formula; space group; theory; computed E_g^dir [eV]; computed SOC-corrected band gap [eV]
C9H7BrO2; P1; hybrid DFT (HSE06); 3.70; 3.62